Computed values

| compound | space group | functional | remark | incompressibility [GPa] | expt. |
|---|---|---|---|---|---|
| rhombohedral InTlF₆ | R3̄, rhombohedral | PET-MAD-S 1.6 (machine-learned potential) | - | 28 | - |
| tetragonal Hg₄S₂SeTe | I4̄2m, tetragonal | PET-MAD-S 1.6 (machine-learned potential) | - | 48 | - |
| orthorhombic Sr₇In₃O₂ | Cmmm, orthorhombic | MACE-MPA-0 (machine-learned potential) | - | 36 | - |
| Ti5Ga | Cmmm | HISS | - | 131 | - |
| trigonal CaLaNi₂Pb₂ | P3̄m1, trigonal | MACE-MPA-0 (machine-learned potential) | - | 62 | - |
| rhombohedral NiPbBr₆ | R3̄, rhombohedral | optB88-vdW | - | 31 | - |
| orthorhombic HfPb | Cmcm, orthorhombic | PET-OMat-S (machine-learned potential) | - | 86 | - |
| tetragonal Pd₅PbGe | P4/mmm, tetragonal | PBEsol | - | 163 | - |
| C20H8Br2Mn2O8S2 | P-1 | r2SCAN+rVV10 | - | 13 | - |
| L12 TiAl₃ | - | EAM (force field) | - | 50 | TiAl3 (tI8, I4/mmm): bulk modulus 105.6 GPa (polycrystal, average of single-crystal constants) |
| Ba2Ag2ZnO2Te2 | I4/mmm | SevenNet-0+D3(BJ) (machine-learned potential) | - | 57 | - |
| monoclinic GaBiSe₂ | C2/c, monoclinic | MACE-MPA-0 (machine-learned potential) | - | 57 | - |
| orthorhombic InGaP₂ | Pmm2, orthorhombic | PET-OMat-S (machine-learned potential) | doubtful: the cell is unstable against strain in DFT | 59 | - |
| tetragonal InSn₃ | I4̄2d, tetragonal | MACE-MPA-0 (machine-learned potential) | - | 39 | - |
| rhombohedral NiMoCl₆ | R3̄, rhombohedral | HSE06 | - | 33 | - |
| A15 Ta₃Sn | - | PET-OMat-S (machine-learned potential) | - | 177 | - |